First-principles data

Calculations on SnTe2 (R-3m) with TASK yield a mean density of states in a window of roughly ±0.2 eV centred on E_F of 0.295 states/eV per atom.
Calculations on Hf2VS2Se4 (P-3m1) (uniaxial ε_[0001] = +1.6%, ε_⊥ = 0) with v2-sregTM yield a mean density of states in a window of roughly ±0.2 eV centred on E_F of 0.233 states/eV per atom, a spin polarization ratio near the Fermi energy of 80.88 % and a max. atomic spin moment m_s of 1.267 μB.
Calculations on intermetallic Cr3Sn (Pm-3n) (using the Cr3Al cell parameters) with HSE06 yield a mean density of states in a window of roughly ±0.2 eV centred on E_F of 0.494 states/eV per atom and a max. atomic spin moment m_s of 0.000 μB.
Calculations on intermetallic TiAu4 (I4/m) with MS-B86bl yield a mean density of states in a window of roughly ±0.2 eV centred on E_F of 0.605 states/eV per atom.
With SCAN+rVV10, we obtain for ordered In0.5Ga1.5NAs (P3m1) a mean density of states in a window of roughly ±0.2 eV centred on E_F of 0.067 states/eV per atom.
Calculations on MnCrP2 (manganese chromium phosphide) (P63/mmc) (using the MnWP2 cell parameters) with r2SCAN yield a mean density of states in a window of roughly ±0.2 eV centred on E_F of 0.722 states/eV per atom, a spin polarization ratio near the Fermi energy of -5.93 % and a max. atomic spin moment m_s of 3.359 μB.
Calculations on HfSTe (R-3m) with r2SCAN+rVV10 yield a mean density of states in a window of roughly ±0.2 eV centred on E_F of 0.181 states/eV per atom.
With PBEsol, we obtain for MnFeCo3PtNi2 (P2/m) (+2.4% equibiaxial strain in (001)) a mean density of states in a window of roughly ±0.2 eV centred on E_F of 1.085 states/eV per atom, a spin polarization ratio near the Fermi energy of -27.17 %, a max. atomic spin moment m_s of 3.050 μB, a strain energy of 15.72 meV per atom and an average in-plane stress (σ_xx + σ_yy)/2 (tensile > 0) of 9.144 GPa.
Calculations on intermetallic Co2Pt2PdNi (P4mm) with PBEsol+SOC yield a mean density of states in a window of roughly ±0.2 eV centred on E_F of 1.143 states/eV per atom, a max. atomic spin moment m_s of 1.872 μB and a maximum absolute m_orb over all atomic sites of 0.093 μB.
Calculations on intermetallic Zr6CuSn (Pm-3) with HSE06 yield a mean density of states in a window of roughly ±0.2 eV centred on E_F of 0.412 states/eV per atom.
Calculations on CoNiInSb (cobalt nickel indium antimonide) (Pmma) (-3% equibiaxial strain in (100)) with r2SCAN yield a mean density of states in a window of roughly ±0.2 eV centred on E_F of 0.568 states/eV per atom, a spin polarization ratio near the Fermi energy of -30.08 % and a max. atomic spin moment m_s of 0.728 μB.
With r2SCAN, we obtain for NiPd5C2 (nickel palladium carbide) (C2) a mean density of states in a window of roughly ±0.2 eV centred on E_F of 0.420 states/eV per atom.
With r2SCAN, we obtain for AuSn5Sb4 (gold tin antimonide) (I4/mmm) a mean density of states in a window of roughly ±0.2 eV centred on E_F of 0.502 states/eV per atom.
Calculations on intermetallic TaMoCo5Pt (P4/mmm) with LDA yield a mean density of states in a window of roughly ±0.2 eV centred on E_F of 0.913 states/eV per atom, a spin polarization ratio near the Fermi energy of -4.60 % and a max. atomic spin moment m_s of 0.205 μB.
Calculations on 1T-TaS2 with mTASK yield a mean density of states in a window of roughly ±0.2 eV centred on E_F of 0.435 states/eV per atom and an average Fermi velocity of 6.037 10⁵ m/s.
Calculations on intermetallic Nb2Mo5 (I4/mmm) (uniaxial strain ∥ [110]: +0.8%) with SG4 yield a mean density of states in a window of roughly ±0.2 eV centred on E_F of 0.539 states/eV per atom.